First-principles data

According to PET-OMat-S (machine-learned potential), cubic ordered Zn0.75Hg0.25S (P-43m, no. 215) has a formation energy of -0.63 eV per atom.

According to HSE06, rhombohedral Hf3Si4C7 (R3m, no. 160) has a formation energy of -0.10 eV per atom.

At the r2SCAN-L level, rhombohedral AlGa4P4Sb (R3m, no. 160) (remark: doubtful: it includes the strain energy of another functional's geometry) shows a formation energy of -0.43 eV per atom.

At the r²SCAN level, tetragonal rubidium copper fluoride (Rb2CuF5) (P4/mmm, no. 123) (remark: not the ground state) shows a formation energy of -2.42 eV per atom.

At the r2SCAN+rVV10 level, cubic palladium silver antimonide (Pd2AgSb) (Fm-3m, no. 225) shows a formation energy of -0.30 eV per atom.

At the SCAN level, trigonal manganese tantalum gallium carbide (MnTaGaC) (P-3m1, no. 164) (remark: doubtful: it includes the strain energy of another functional's geometry) shows a formation energy of -0.34 eV per atom.

According to MACE-MPA-0 (machine-learned potential), cubic TaIrTiAl intermetallic (F-43m, no. 216) (remark: not the ground state) has a formation energy of -0.48 eV per atom.

According to PET-OMat-S (machine-learned potential), orthorhombic Mg2HgSTe2 (Imm2, no. 44) has a formation energy of -0.69 eV per atom.